First-principles data

| formula | system | method | remark | ΔE from infinitely separated reactants to infinitely separated products [eV] | E_rxn at the preferred site among those considered (non-interacting reactants to non-interacting products) [eV] | reaction energy from isolated reactants to adsorbed products (before desorption) [eV] | energy of desorption of the volatile reaction product [eV] |
|---|---|---|---|---|---|---|---|
| β-Si₃N₄(0001) surface with 6.0 NH₂/nm² and 6.0 NH/nm² | reaction N-Zr(NH2)(NMe2)2* + NH3 → N-Zr(NH2)2(NMe2)* + HNMe2 (co-reactant's ligand exchange; following N-H* + Zr(NMe2)4 → N-Zr(NMe2)3* + HNMe2 and then N-Zr(NMe2)3* + NH3 → N-Zr(NH2)(NMe2)2* + HNMe2; the grafted Zr is bonded to one NH and one NH2 of the surface), A_cell = 1.50 nm² | HSE06-D3(BJ)//r2SCAN+rVV10 | not checked against measurements | 0.33 | 0.20 | -0.48 | 0.81 |